Simulation summary

3R-MoS₂ by HSE06 -> calculated band gap 1.43 eV
Cr8Al3B6 [Cmmm] by r2SCAN -> density 5.61 g/cm3, energy relative to competing phases 45 meV atom⁻¹, crystal binding energy relative to isolated atoms 4.79 eV atom⁻¹, DOS at E_F 0.34 per eV per atom
CaLaGaO₄ [Cmc2₁, #36] by r2SCAN -> net magnetic moment μ 0.00 μB/atom
KSCN [Ima2, #46] by r²SCAN, of the electrons alone, at long wavelengths -> n 1.627, double refraction 0.222 [expt.: KSCN (Pbcm): refractive index 1.66 (at 589 nm)]
YMg₃Al₅Si₃N₁₂ [P1, #1] by r2SCAN -> E_form -1.49 eV atom⁻¹
NaNdTi₂O₆ [Pmn2₁, #31] by HSE06 (remark: 4f levels left out) -> calculated band gap 3.86 eV
As₂TeI [R-3m, #166] by rev-vdW-DF2 -> E_form -0.06 eV atom⁻¹
ZrPtGe [F-43m] by PET-OMAD -> temperature derivative of pressure at constant volume and 300 K from a machine-learned interatomic potential 3.20 MPa/K
BaSnS₃ [Pnma, #62] by r²SCAN, of the electrons alone, at long wavelengths -> n 2.593, double refraction 0.203
NaCuO [I4/mmm, #139] by r²SCAN+rVV10 -> net magnetic moment μ 0.00 μB/atom
Sr2BeMoN4 [I-4] by PBE -> E_form -0.77 eV atom⁻¹
Pb₂SnF₆ [Pcc2, #27] by r²SCAN+rVV10 -> atomic volume 16.5 Å3/atom